the aqueous cleavage of the Si-N bond of Si(OH)3-NH2 (a cluster model of silicon nitride) by water, 4 further explicit waters, in pure water, associative path | LC-ωPBE-D3(BJ)/SMD//B3LYP-D4 (remark: this method missed its lab check; the change with temperature is unreliable; ωB97M-V's Si-N barriers are far below those from measured etch rates) | log10 k (Eyring, per bond, k in s⁻¹, 80 °C, pure water): 3.1 | log10 k (Eyring, per bond, k in s⁻¹, 160 °C, pure water): 2.9
HF-assisted hydrolysis of the B–F bond of [B(OH)F2-F]⁻ in aqueous solution, 3 additional explicit water molecules, 1 M etchant, dissociative pathway | r2SCAN-D4/SMD//B3LYP-D4 (remark: this method missed its lab check; the change with temperature is unreliable; rough, as its top isn't a saddle) | log10 of the pseudo-first-order Eyring rate constant per bond in s⁻¹ at 80 °C and 1 mol/L etchant: 0.2